Simulation summary

formula & symmetry & case & functional & remark & result & experimental value \\
\hline
Au2PSe & R-3m & - & r2SCAN+SOC & - & electronic DOS in a window of about ±0.2 eV centered on the Fermi energy 0.431 states/eV per atom; mean magnitude of the group velocity on the Fermi surface 7.979 10⁵ m/s & - \\
rubidium mercury gallium telluride RbHg2GaTe4 & I222 & - & DSH & - & theoretical minimum direct energy gap 2.078 eV & - \\
nickel silver bromide NiAgBr6 & C2/m & on the lattice of PdAgBr6 & r2SCAN+D3(BJ) & - & mean nearest-neighbour (NN) spacing 2.434 Å; average Ni-site bond length (6 nearest neighbors) 2.410 Å & - \\
Mg6SnAl & P4/mmm & +1.5% biaxial strain in the (100) plane & vdW-DF2 & - & theoretical VBM–CBM gap 0.00 eV & - \\
wurtzite ZnSe & P6_3mc & -2.25% uniaxial strain along [1-100], other dimensions held & HISS & - & theoretical VBM–CBM gap 2.93 eV & unstrained ZnSe (wurtzite, P63mc): band gap 2.8 eV (0 K, direct) \\
intermetallic BaNi2Ga5 & Immm & - & r2SCAN meta-GGA & - & atomic volume 18.2 Å³/atom & - \\
Al2CS & R-3m & - & HSE06 hybrid DFT & - & theoretical VBM–CBM gap 0.72 eV & - \\
intermetallic LiNbIrTl & F-43m & on the lattice of LiNbIrAl & HSE06 hybrid DFT & - & theoretical minimum direct energy gap 1.704 eV; hole effective mass m_h* harmonically averaged over directions 0.267 m0 & - \\
sodium aluminum sulfide NaAlS2 & P-3m1 & - & DFT-LDA & - & low-frequency dielectric constant 10.9 & - \\
Pt2SnS2Se4 & P3m1 & -1.2% uniaxial strain along [1-100] & rev-vdW-DF2 & - & theoretical VBM–CBM gap 0.00 eV & - \\
titanium vanadium germanide TiVGe4 & F222 & +2.4% biaxial strain in the (001) plane, other dimensions held & SevenNet-l3i5 (machine-learned potential) & - & strain energy E_s 12.59 meV atom⁻¹; mean biaxial stress (tension positive) 5.052 GPa & - \\
LiHfRhPb & F-43m & - & HSE06 hybrid DFT & - & atomic volume 17.0 Å³/atom & - \\
intermetallic CoIrAgCu & Pmm2 & - & GGA-PBEsol & - & ΔE_f 0.33 eV/atom & - \\
CuNCO & P2_1/m & -0.75% biaxial strain in the (001) plane & rev-vdW-DF2 & doubtful: it relaxed to a cell whose proportions differ from the given one's by over 8% & atomic volume 13.7 Å³/atom & - \\
WMo2IrO8 & P2/m & - & DFT-LDA & doubtful: it includes the strain energy of another functional's geometry & ΔE_f -2.03 eV/atom & - \\
rubidium copper manganese telluride RbCuMnTe2 & I-4m2 & - & GGA-PBEsol & - & theoretical VBM–CBM gap 0.00 eV & - \\